Simulation summary

crystal, symmetry, case, functional, result
KCuCl2, #166, -, hybrid DFT (HSE06), calculated bandgap 4.77 eV
W3MoSe8, #187, -1.2% (0001) biaxial strain, rVV10, calculated E_g (direct) 1.257 eV
Mg4SeTe3, #160, -2.4% (0001) biaxial strain, PBEsol+D3, total energy per atom referenced to zero strain 7.311 meV atom⁻¹; average in-plane stress (σ_xx + σ_yy)/2 (tensile > 0) -1.689 GPa
VMo3N4, P-6m2, +2.4% shear strain between [0001] and [1-100], DFT (r2SCAN), electron-phonon interaction constant lambda 0.964; 300 K electron mean free path 3.352 nm